Simulation summary

corundum (Al<sub>2</sub>O<sub>3</sub>), Sn<sub>Al</sub>, spin state with total moment 1 μB for defect charge 0 and 0 μB for defect charge -1; DD-r2SCAN (remark: one charge is never the lowest (negative U); such values missed their lab check); emission width at 0 K (electron capture at charge 0) 0.74 eV; emission width at 0 K (hole capture at charge -1) 0.71 eV